First-principles data

Compound & Space group & Case & Theory & Remark & Result \\
\hline
gaseous SiF3(NMe2) & - & name: (dimethylamino)trifluorosilane & G0W0@ωB97X-D3(BJ)//ωB97X-D3(BJ) & - & binding energy of occupied level 13 (counted from the highest, with levels of like energy grouped) 19.7 eV \\
MgO & Fm-3m & Ga on Mg's site next to Ga on Mg's site, in its lowest form at each charge & DD-r2SCAN & the pair may not be bound; not checked against measurements & relaxation volume (charge +2, Fermi level at the valence band top) -0.1 Å³; relaxation volume (charge +2, Fermi level at the conduction band bottom) 20.6 Å³; slope of the formation energy with tensile biaxial strain in the (001) plane (charge +2, Fermi level at the valence band top, minimum over orientations) -4 meV/%; slope of the formation energy with tensile biaxial strain in the (001) plane (charge +2, Fermi level at the valence band top, maximum over orientations) 4 meV/%; slope of the formation energy with tensile strain under uniaxial stress along [110] (charge +2, Fermi level at the valence band top, minimum over orientations) -6 meV/%; slope of the formation energy with tensile strain under uniaxial stress along [110] (charge +2, Fermi level at the valence band top, maximum over orientations) 2 meV/% \\